{"formula": "monoclinic Fr₂SbAs₂", "sg": "#12", "xc": "GGA-PBEsol", "hole effective mass (harmonic mean over directions) [m0]": 0.436, "mixing enthalpy with respect to Fmmm Fr₂Sb₃ and Fmmm Fr₂As₃ [meV per atom]": 14.30}
{"formula": "monoclinic AsNO", "sg": "#9", "xc": "mBJ", "remark": "doubtful", "hole effective mass (harmonic mean over directions) [m0]": 2.843}
{"formula": "orthorhombic La₄H₃FCl₈", "sg": "#44", "xc": "rVV10", "remark": "doubtful", "hole effective mass (harmonic mean over directions) [m0]": 4.134}
{"formula": "monoclinic Cu₄Zn₂TiGeS₈", "sg": "#6", "xc": "GGA-PBEsol", "hole effective mass (harmonic mean over directions) [m0]": 0.853, "median optical excitation energy [eV]": 3.570, "mixing enthalpy with respect to Pmn21 Cu₂ZnTiS₄ and Pmn21 Cu₂ZnGeS₄ [meV per atom]": 0.393}
{"formula": "monoclinic KRb₅Br₆", "sg": "#8", "xc": "GGA-PBEsol", "hole effective mass (harmonic mean over directions) [m0]": 1.387, "VRH shear modulus G [GPa]": 6.55, "Hill Young's modulus EH [GPa]": 16.97, "highest phonon frequency at q = 0 for the cell used in the calculation [cm-1]": 113.9, "mixing enthalpy with respect to R3m RbBr and R3m KBr [meV per atom]": 0.664, "ν (Hill average)": 0.296}
{"formula": "monoclinic BaTa₂Se₆", "sg": "#12", "xc": "GGA-PBEsol", "hole effective mass (harmonic mean over directions) [m0]": 0.293}
{"formula": "monoclinic Cs₃IrF₆", "sg": "#12", "xc": "GGA-PBEsol", "remark": "doubtful", "hole effective mass (harmonic mean over directions) [m0]": 8.469}
{"formula": "BaTiS4", "sg": "C2/c", "xc": "SCAN+rVV10", "remark": "doubtful", "hole effective mass (harmonic mean over directions) [m0]": 1.155}
{"formula": "monoclinic Cu₄Zn₂Si₂S₆TeSe", "sg": "#6", "xc": "GGA-PBEsol", "hole effective mass (harmonic mean over directions) [m0]": 0.357, "mixing enthalpy with respect to Cc Cu₂ZnSiS₃Te and Cc Cu₂ZnSiS₃Se [meV per atom]": -0.147}
{"formula": "rhombohedral YRhZn₃Cd", "sg": "#160", "xc": "SOGGA", "remark": "doubtful: the gap is so narrow that the bands may be inverted", "hole effective mass (harmonic mean over directions) [m0]": 0.136}
{"formula": "Fr2NiCl6", "sg": "Fm-3m", "xc": "HSE", "remark": "doubtful", "hole effective mass (harmonic mean over directions) [m0]": 3.667}
{"formula": "triclinic InSb₃S₂Te₄", "sg": "#1", "case": "2D slab, 1 layer", "xc": "vdW-DF", "hole effective mass (harmonic mean over directions) [m0]": 0.505}
{"formula": "tetragonal BaIn₂Te₄", "sg": "#125", "xc": "MS-PBEl", "hole effective mass (harmonic mean over directions) [m0]": 0.316}
{"formula": "Na2LaSbTe4", "sg": "P2/m", "xc": "GGA-PBEsol", "hole effective mass (harmonic mean over directions) [m0]": 0.320, "VRH shear modulus G [GPa]": 16.12, "Hill Young's modulus EH [GPa]": 40.91, "ν (Hill average)": 0.269, "aggregate compressional wave velocity VP [km s⁻¹]": 3.117, "speed of sound (shear waves, polycrystal) [km s⁻¹]": 1.752}
{"formula": "Ba3Sr3S2Te2Se2", "sg": "P2/m", "xc": "mTASK", "hole effective mass (harmonic mean over directions) [m0]": 0.601}
{"formula": "hexagonal WTe₂", "sg": "#187", "case": "2D slab, 1 layer", "xc": "r²SCAN+rVV10", "remark": "doubtful", "hole effective mass (harmonic mean over directions) [m0]": 0.390}